formula & space group & theory & result \\
\hline
LiAuAl2S4 & I-4 & DFT (PBEsol) & elastic constant C13 54.43 GPa; elastic constant C33 83.32 GPa; elastic constant C44 22.14 GPa; Hill-averaged Poisson ratio 0.358; polycrystalline longitudinal elastic wave velocity vl 4.726 km s⁻¹; polycrystalline transverse sound velocity 2.225 km s⁻¹ \\
tetragonal Au2Sn & I4/mmm & DFT (PBEsol) & elastic constant C13 98.78 GPa; elastic constant C33 202.4 GPa; elastic constant C44 27.27 GPa; Hill-averaged Poisson ratio 0.399 \\
tetragonal ordered KLiSe0.5Te0.5 & P4mm & DFT (PBEsol) & elastic constant C13 15.85 GPa; elastic constant C33 36.07 GPa; elastic constant C44 12.23 GPa; Hill-averaged Poisson ratio 0.246; polycrystalline longitudinal elastic wave velocity vl 3.690 km s⁻¹; polycrystalline transverse sound velocity 2.143 km s⁻¹ \\
hexagonal KAlSi & P-6m2 & GAM & elastic constant C13 2.10 GPa; elastic constant C33 44.83 GPa; elastic constant C44 10.98 GPa; Hill-averaged Poisson ratio 0.217; polycrystalline longitudinal elastic wave velocity vl 5.968 km s⁻¹; polycrystalline transverse sound velocity 3.588 km s⁻¹ \\
tetragonal NbPt2 & I4/mmm & hybrid DFT (HSE06) & elastic constant C13 175.1 GPa; elastic constant C33 480.9 GPa; elastic constant C44 96.10 GPa; Hill-averaged Poisson ratio 0.351 \\
trigonal MgBeZn2Se4 & P3m1 & DFT (PBEsol) & elastic constant C13 37.07 GPa; elastic constant C33 126.7 GPa; elastic constant C44 19.34 GPa; Hill-averaged Poisson ratio 0.321; polycrystalline longitudinal elastic wave velocity vl 4.566 km s⁻¹; polycrystalline transverse sound velocity 2.344 km s⁻¹ \\
tetragonal YScCd & I4mm & DFT (PBEsol) & elastic constant C13 55.88 GPa; elastic constant C33 66.97 GPa; elastic constant C44 38.08 GPa; polarization-averaged intraband plasma energy 2.931 eV; basal-plane Drude plasma energy ħω_p 3.289 eV; ħω_p,c 2.032 eV \\
hexagonal SrLiBi & P-6m2 & hybrid DFT (HSE06) & elastic constant C13 7.22 GPa; elastic constant C33 66.33 GPa; elastic constant C44 13.72 GPa; Hill-averaged Poisson ratio 0.212; polycrystalline longitudinal elastic wave velocity vl 3.260 km s⁻¹; polycrystalline transverse sound velocity 1.970 km s⁻¹ \\
tetragonal Ir2RhCu & P4mm & DFT (PBEsol) & elastic constant C13 214.5 GPa; elastic constant C33 362.1 GPa; elastic constant C44 186.4 GPa; polarization-averaged intraband plasma energy 6.454 eV; basal-plane Drude plasma energy ħω_p 6.785 eV; ħω_p,c 5.734 eV \\
tetragonal HfPtCu2 & P4/mmm & hybrid DFT (HSE06) & elastic constant C13 119.4 GPa; elastic constant C33 162.8 GPa; elastic constant C44 24.56 GPa; Hill-averaged Poisson ratio 0.411; polycrystalline longitudinal elastic wave velocity vl 3.736 km s⁻¹; polycrystalline transverse sound velocity 1.449 km s⁻¹ \\
Ga7P5As2 & R3m & DFT (PBEsol) & elastic constant C13 37.66 GPa; elastic constant C33 165.4 GPa; elastic constant C44 44.28 GPa; Hill-averaged Poisson ratio 0.242; HV (empirical estimate) 7.553 GPa; polycrystalline longitudinal elastic wave velocity vl 5.700 km s⁻¹ \\
hexagonal BaMgOPo & P6_3mc & DFT (PBEsol) & elastic constant C13 25.10 GPa; elastic constant C33 61.01 GPa; elastic constant C44 22.50 GPa; Hill-averaged Poisson ratio 0.294; polycrystalline longitudinal elastic wave velocity vl 3.405 km s⁻¹; polycrystalline transverse sound velocity 1.840 km s⁻¹ \\